{"compound": "α-quartz SiO2(10-10) with 7.6 vicinal silanols per nm², after adsorbing 4.6 HF per nm²", "system": "1.31 nm² cell", "method": "HSE06//r²SCAN+rVV10", "highest occupied state of the slab's upper half relative to the vacuum level [eV]": -9.35, "conduction band minimum of the slab's upper half relative to vacuum [eV]": -1.51}